Q: What does GGA-PBEsol give for an ordered ZnSe₀.₅Te₀.₅(010) slab [Cm, monoclinic] (10.4 Å thick film)?
A: The ionization potential is 5.38 eV.

Q: What does r²SCAN give for the (100) surface of Rb2PBr5 [I4mm] (11.6 Å film)?
A: The ionization potential is 5.92 eV.